First-principles data

| Crystal | Symmetry | Case | Method | Remark | Result |
|---|---|---|---|---|---|
| baddeleyite-type HfO2 | - | Ag diffusing interstitially, path: the lowest for long-range travel, charge +1 | r²SCAN | a rival form or path lies close; not checked against measurements | migration energy Em at ΔV/V0 = -1.5% (hydrostatic) 2.720 eV; migration energy Em at ΔV/V0 = +1.5% (hydrostatic) 2.497 eV; migration barrier Em (ε_biaxial = -2%, (001) plane) 2.888 eV; migration energy at -1% strain under uniaxial stress along [100] 2.650 eV; migration energy at +1% strain under uniaxial stress along [100] 2.576 eV |
| w-AlN | - | Sb diffusing interstitially, path: the lowest for long-range travel within one plane, charge -1 | r²SCAN | depends on the cell's size; a rival form or path lies close; not checked against measurements | migration energy Em at ΔV/V0 = -1.5% (hydrostatic) 2.468 eV; migration energy Em at ΔV/V0 = +1.5% (hydrostatic) 2.372 eV; migration barrier Em (ε_biaxial = -2%, (001) plane) 1.803 eV; migration barrier Em (ε_biaxial = +2%, (001) plane) 2.805 eV; minimum hopping barrier among orientations at ε = -1% under uniaxial stress σ ∥ [100] 2.345 eV; minimum hopping barrier among orientations at ε = +1% under uniaxial stress σ ∥ [100] 2.559 eV |
| diamond (C) | - | V_C-mediated Ga_C diffusion, path: the lowest for long-range travel, charge -2 | r²SCAN | depends on the cell's size; this method missed its lab check | migration energy Em at ΔV/V0 = -1.5% (hydrostatic) 8.374 eV; migration energy Em at ΔV/V0 = +1.5% (hydrostatic) 7.921 eV; minimum hopping barrier among orientations at ε_biaxial = -2% in the (001) plane 7.918 eV; minimum hopping barrier among orientations at ε_biaxial = +2% in the (001) plane 7.227 eV; minimum hopping barrier among orientations at ε = -1% under uniaxial stress σ ∥ [110] 8.042 eV; minimum hopping barrier among orientations at ε = +1% under uniaxial stress σ ∥ [110] 8.086 eV |
| Ag | Fm-3m | V_Ag-mediated Pd_Ag diffusion, path: the lowest for long-range travel | GGA-PBEsol | a rival form or path lies close; this method missed its lab check | migration energy Em at ΔV/V0 = -1.5% (hydrostatic) 1.161 eV; migration energy Em at ΔV/V0 = +1.5% (hydrostatic) 1.097 eV; minimum hopping barrier among orientations at ε_biaxial = -2% in the (111) plane 1.151 eV; minimum hopping barrier among orientations at ε_biaxial = +2% in the (111) plane 1.071 eV; minimum hopping barrier among orientations at ε = -1% under uniaxial stress σ ∥ [100] 1.101 eV; minimum hopping barrier among orientations at ε = +1% under uniaxial stress σ ∥ [100] 1.065 eV |
| ZnGaInO4 | P2/m | N diffusing interstitially, with its cations ordered, path: the lowest for long-range travel along one line, charge -1 | r²SCAN | a rival form or path lies close; not checked against measurements | migration energy Em at ΔV/V0 = -1.5% (hydrostatic) 1.154 eV; migration energy Em at ΔV/V0 = +1.5% (hydrostatic) 1.157 eV; migration barrier Em (ε_biaxial = -2%, (001) plane) 0.911 eV; migration barrier Em (ε_biaxial = +2%, (001) plane) 1.276 eV; migration energy at -1% strain under uniaxial stress along [100] 1.136 eV; migration energy at +1% strain under uniaxial stress along [100] 1.174 eV |
| alpha-W | - | O diffusing interstitially, path: the lowest for long-range travel | GGA-PBEsol | this method missed its lab check | migration energy Em at ΔV/V0 = -1.5% (hydrostatic) 0.178 eV; migration energy Em at ΔV/V0 = +1.5% (hydrostatic) 0.210 eV; minimum hopping barrier among orientations at ε_biaxial = -2% in the (110) plane 0.099 eV; minimum hopping barrier among orientations at ε = -1% under uniaxial stress σ ∥ [100] 0.141 eV; minimum hopping barrier among orientations at ε = +1% under uniaxial stress σ ∥ [100] 0.097 eV |
| cubic Sc2O3 | - | Cu diffusing interstitially, path: the lowest for long-range travel, charge +1 | r²SCAN | a rival form or path lies close; not checked against measurements | migration energy Em at ΔV/V0 = -1.5% (hydrostatic) 0.189 eV; migration energy Em at ΔV/V0 = +1.5% (hydrostatic) 0.162 eV; minimum hopping barrier among orientations at ε_biaxial = -2% in the (001) plane 0.130 eV; minimum hopping barrier among orientations at ε_biaxial = +2% in the (001) plane 0.069 eV; minimum hopping barrier among orientations at ε = -1% under uniaxial stress σ ∥ [110] 0.137 eV; minimum hopping barrier among orientations at ε = +1% under uniaxial stress σ ∥ [110] 0.137 eV |
| zincite (ZnO) | - | V_O-mediated C_O diffusion, path: the lowest for long-range travel, charge 0 | r²SCAN | a rival form or path lies close; not checked against measurements | migration energy Em at ΔV/V0 = -1.5% (hydrostatic) 1.901 eV; migration energy Em at ΔV/V0 = +1.5% (hydrostatic) 1.776 eV; migration barrier Em (ε_biaxial = -2%, (001) plane) 1.659 eV; migration barrier Em (ε_biaxial = +2%, (001) plane) 1.974 eV; minimum hopping barrier among orientations at ε = -1% under uniaxial stress σ ∥ [100] 1.758 eV; minimum hopping barrier among orientations at ε = +1% under uniaxial stress σ ∥ [100] 1.799 eV |
| monoclinic ZrO2 | - | C diffusing interstitially, path: the lowest for long-range travel within one plane, charge -2 | r²SCAN | a rival form or path lies close; not checked against measurements | migration energy Em at ΔV/V0 = -1.5% (hydrostatic) 1.909 eV; migration barrier Em (ε_biaxial = +2%, (001) plane) 1.639 eV; migration energy at -1% strain under uniaxial stress along [100] 1.994 eV |
| hexagonal close-packed Ru | - | V_Ru-mediated Ta_Ru diffusion, path: the lowest for long-range travel | GGA-PBEsol | a rival form or path lies close; this method missed its lab check | migration energy Em at ΔV/V0 = -1.5% (hydrostatic) 2.576 eV; migration energy Em at ΔV/V0 = +1.5% (hydrostatic) 2.396 eV; migration barrier Em (ε_biaxial = -2%, (001) plane) 2.603 eV; migration barrier Em (ε_biaxial = +2%, (001) plane) 2.315 eV; minimum hopping barrier among orientations at ε = -1% under uniaxial stress σ ∥ [100] 2.451 eV; minimum hopping barrier among orientations at ε = +1% under uniaxial stress σ ∥ [100] 2.416 eV |
| zinc blende GaAs | - | V_As-mediated P_As diffusion, path: the lowest for long-range travel, charge +1 | r²SCAN | a rival form or path lies close; this method missed its lab check | migration energy Em at ΔV/V0 = -1.5% (hydrostatic) 2.585 eV; migration energy Em at ΔV/V0 = +1.5% (hydrostatic) 2.497 eV; minimum hopping barrier among orientations at ε_biaxial = -2% in the (001) plane 2.209 eV; minimum hopping barrier among orientations at ε_biaxial = +2% in the (001) plane 2.259 eV; minimum hopping barrier among orientations at ε = -1% under uniaxial stress σ ∥ [110] 2.500 eV; minimum hopping barrier among orientations at ε = +1% under uniaxial stress σ ∥ [110] 2.486 eV |
| diamond cubic Si | Fd-3m | W migration by the interstitial mechanism, path: the lowest for long-range travel, charge +1 | r²SCAN | a change of spin could lower the barrier; this method missed its lab check | migration energy Em at ΔV/V0 = -1.5% (hydrostatic) 2.255 eV; migration energy Em at ΔV/V0 = +1.5% (hydrostatic) 2.033 eV; minimum hopping barrier among orientations at ε_biaxial = +2% in the (001) plane 1.919 eV; minimum hopping barrier among orientations at ε = -1% under uniaxial stress σ ∥ [110] 2.169 eV; minimum hopping barrier among orientations at ε = +1% under uniaxial stress σ ∥ [110] 2.083 eV |
| ZrHfO4 | Pc | P diffusing interstitially, an ordered alloy, path: the lowest for long-range travel along one line, charge -1 | r²SCAN | a rival form or path lies close; not checked against measurements | migration energy Em at ΔV/V0 = -1.5% (hydrostatic) 0.642 eV; migration energy Em at ΔV/V0 = +1.5% (hydrostatic) 0.546 eV; migration energy at -1% strain under uniaxial stress along [100] 0.629 eV; migration energy at +1% strain under uniaxial stress along [100] 0.554 eV |
| sapphire (Al2O3) | - | V_Al-mediated Be_Al diffusion, path: the lowest for long-range travel within one plane, charge -4 | r²SCAN | the pair may not be bound; a rival form or path lies close; not checked against measurements | migration energy Em at ΔV/V0 = -1.5% (hydrostatic) 2.235 eV; migration energy Em at ΔV/V0 = +1.5% (hydrostatic) 1.971 eV; migration barrier Em (ε_biaxial = -2%, (001) plane) 2.187 eV; migration barrier Em (ε_biaxial = +2%, (001) plane) 1.924 eV; minimum hopping barrier among orientations at ε = -1% under uniaxial stress σ ∥ [100] 2.093 eV; minimum hopping barrier among orientations at ε = +1% under uniaxial stress σ ∥ [100] 2.071 eV |
| zinc blende AlAs | - | O diffusing interstitially, path: the lowest for long-range travel, charge 0 | r²SCAN | a rival form or path lies close; not checked against measurements | migration energy Em at ΔV/V0 = -1.5% (hydrostatic) 1.317 eV |
| beta-Ga2O3 | C2/m | Fe diffusing interstitially, path: the lowest for long-range travel along one line, charge +3 | r²SCAN | a rival form or path lies close; the supercell may bias an open shell's anisotropy; not checked against measurements | migration energy Em at ΔV/V0 = -1.5% (hydrostatic) 0.649 eV; migration energy Em at ΔV/V0 = +1.5% (hydrostatic) 0.690 eV; migration barrier Em (ε_biaxial = -2%, (001) plane) 0.754 eV; migration barrier Em (ε_biaxial = +2%, (001) plane) 0.629 eV; migration energy at -1% strain under uniaxial stress along [100] 0.677 eV; migration energy at +1% strain under uniaxial stress along [100] 0.677 eV |
| 4H-SiC | - | K diffusing interstitially, path: the lowest for long-range travel within one plane, charge +1 | r²SCAN | depends on the cell's size; not checked against measurements | migration energy Em at ΔV/V0 = -1.5% (hydrostatic) 1.794 eV; migration energy Em at ΔV/V0 = +1.5% (hydrostatic) 1.772 eV; migration barrier Em (ε_biaxial = +2%, (001) plane) 2.023 eV; minimum hopping barrier among orientations at ε = -1% under uniaxial stress σ ∥ [100] 1.738 eV; minimum hopping barrier among orientations at ε = +1% under uniaxial stress σ ∥ [100] 1.821 eV |
| rock salt MgO | - | H diffusing interstitially, path: the lowest for long-range travel, charge +1 | r²SCAN | a rival form or path lies close; not checked against measurements | migration energy Em at ΔV/V0 = -1.5% (hydrostatic) 0.328 eV; migration energy Em at ΔV/V0 = +1.5% (hydrostatic) 0.343 eV; minimum hopping barrier among orientations at ε_biaxial = -2% in the (001) plane 0.295 eV; minimum hopping barrier among orientations at ε_biaxial = +2% in the (001) plane 0.305 eV; minimum hopping barrier among orientations at ε = -1% under uniaxial stress σ ∥ [110] 0.294 eV; minimum hopping barrier among orientations at ε = +1% under uniaxial stress σ ∥ [110] 0.277 eV |
| diamond-cubic Ge | Fd-3m | Ni diffusing interstitially, path: the lowest for long-range travel, charge 0 | r²SCAN | an unconfirmed saddle; this method missed its lab check | migration energy Em at ΔV/V0 = -1.5% (hydrostatic) 0.328 eV; migration energy Em at ΔV/V0 = +1.5% (hydrostatic) 0.363 eV; minimum hopping barrier among orientations at ε_biaxial = -2% in the (001) plane 0.289 eV; minimum hopping barrier among orientations at ε_biaxial = +2% in the (001) plane 0.350 eV; minimum hopping barrier among orientations at ε = -1% under uniaxial stress σ ∥ [110] 0.334 eV; minimum hopping barrier among orientations at ε = +1% under uniaxial stress σ ∥ [110] 0.357 eV |
| beta-Si3N4 | P63/m | As migration by the interstitial mechanism, path: the lowest for long-range travel along one line, charge -1 | r²SCAN | not checked against measurements | migration energy Em at ΔV/V0 = -1.5% (hydrostatic) 0.380 eV; migration energy Em at ΔV/V0 = +1.5% (hydrostatic) 0.454 eV; migration barrier Em (ε_biaxial = -2%, (001) plane) 0.299 eV; migration barrier Em (ε_biaxial = +2%, (001) plane) 0.513 eV; minimum hopping barrier among orientations at ε = -1% under uniaxial stress σ ∥ [100] 0.331 eV; minimum hopping barrier among orientations at ε = +1% under uniaxial stress σ ∥ [100] 0.390 eV |
| cubic Y2O3 | - | H diffusing interstitially, path: the lowest for long-range travel, charge +1 | r²SCAN | not checked against measurements | migration energy Em at ΔV/V0 = -1.5% (hydrostatic) 0.932 eV; migration energy Em at ΔV/V0 = +1.5% (hydrostatic) 0.913 eV; minimum hopping barrier among orientations at ε_biaxial = -2% in the (001) plane 0.897 eV; minimum hopping barrier among orientations at ε_biaxial = +2% in the (001) plane 0.771 eV; minimum hopping barrier among orientations at ε = -1% under uniaxial stress σ ∥ [110] 0.922 eV; minimum hopping barrier among orientations at ε = +1% under uniaxial stress σ ∥ [110] 0.862 eV |
| wurtzite GaN | P6_3mc | V_Ga-mediated Sc_Ga diffusion, path: the lowest for long-range travel within one plane, charge -3 | r²SCAN | a rival form or path lies close; not checked against measurements | migration energy Em at ΔV/V0 = -1.5% (hydrostatic) 2.218 eV; migration energy Em at ΔV/V0 = +1.5% (hydrostatic) 2.292 eV; migration barrier Em (ε_biaxial = -2%, (001) plane) 2.036 eV; migration barrier Em (ε_biaxial = +2%, (001) plane) 2.450 eV; minimum hopping barrier among orientations at ε = -1% under uniaxial stress σ ∥ [100] 2.119 eV; minimum hopping barrier among orientations at ε = +1% under uniaxial stress σ ∥ [100] 2.236 eV |
| alpha-quartz SiO2 | P3_221 | Pd diffusing interstitially, path: the lowest for long-range travel along one line, charge +1 | r²SCAN | a rival form or path lies close; the supercell may bias an open shell's anisotropy; not checked against measurements | migration energy Em at ΔV/V0 = -1.5% (hydrostatic) 0.360 eV; migration energy Em at ΔV/V0 = +1.5% (hydrostatic) 0.321 eV; migration barrier Em (ε_biaxial = -2%, (001) plane) 0.398 eV; migration barrier Em (ε_biaxial = +2%, (001) plane) 0.292 eV; minimum hopping barrier among orientations at ε = -1% under uniaxial stress σ ∥ [100] 0.360 eV; minimum hopping barrier among orientations at ε = +1% under uniaxial stress σ ∥ [100] 0.320 eV |
| Al | Fm-3m | O migration by the interstitial mechanism, path: the lowest for long-range travel | GGA-PBEsol | this method missed its lab check | migration energy Em at ΔV/V0 = -1.5% (hydrostatic) 1.056 eV; migration energy Em at ΔV/V0 = +1.5% (hydrostatic) 1.024 eV; minimum hopping barrier among orientations at ε_biaxial = -2% in the (111) plane 1.042 eV; minimum hopping barrier among orientations at ε_biaxial = +2% in the (111) plane 0.976 eV; minimum hopping barrier among orientations at ε = -1% under uniaxial stress σ ∥ [100] 1.012 eV; minimum hopping barrier among orientations at ε = +1% under uniaxial stress σ ∥ [100] 1.020 eV |